crystal & theory & remark & energy barrier for passing through the monolayer from its lowest-energy site [eV] \\
\hline
one zinc atom on an unsupported GaSe monolayer with one selenium vacancy on the upper side & rev-vdW-DF2 on r²SCAN+rVV10 geometries & not checked against measurements; a lower state that displaces an atom of the sheet isn't counted & 1.40 \\
isolated Y atom on defective free-standing ML 1T-SnS2 (one V_S, upper S sublayer) & r²SCAN+rVV10 & not checked against measurements & 2.73 \\
one Rh atom on substrate-free monolayer 1H-WS2 with one vacant W site & rev-vdW-DF2 on r²SCAN+rVV10 geometries & not checked against measurements; leaving the opening costs more & 3.65 \\
individual W atom on a free-standing 1H-WSe2 monolayer in which O occupies one Se site of the upper Se plane & rev-vdW-DF2 on r²SCAN+rVV10 geometries & not checked against measurements; the top is a crossing of two electronic states; assumes that the spin changes freely; a lower state that displaces an atom of the sheet isn't counted & 2.63 \\
one In atom on substrate-free monolayer 1H-MoTe2 with one vacant Mo site & rev-vdW-DF2 on r²SCAN+rVV10 geometries & not checked against measurements; assumes that the spin changes freely; leaving the opening costs more & 1.34 \\
one tungsten atom on an unsupported 1T-PtS2 monolayer with two sulfur vacancies, one on each side, at the closest possible distance & r²SCAN+rVV10 & not checked against measurements; the empty opening is metastable; a lower state that displaces an atom of the sheet isn't counted & 0.43 \\
Pt single atom on pristine GaSe monolayer, free-standing & rev-vdW-DF2 on r²SCAN+rVV10 geometries & not checked against measurements & 1.91 \\
single Ir adatom on free-standing pristine monolayer 1H-WSe2 under 2% biaxial tensile strain & RPBE on r²SCAN+rVV10 geometries & not checked against measurements; may not be converged & 1.07 \\
one Rh atom on substrate-free monolayer 1H-MoTe2 with one vacant Mo site & RPBE on r²SCAN+rVV10 geometries & not checked against measurements; leaving the opening costs more & 3.87 \\
one Y atom on substrate-free monolayer 1H-MoSe2 with one vacant Mo site & r²SCAN+rVV10 & not checked against measurements; leaving the opening costs more & 4.06 \\
one Mo atom on free-standing pristine monolayer 1H-MoTe2 & r²SCAN+rVV10 & not checked against measurements; assumes that the spin changes freely & 3.84 \\
one Cu atom on free-standing pristine monolayer GaSe & r²SCAN+rVV10 & not checked against measurements & 1.01 \\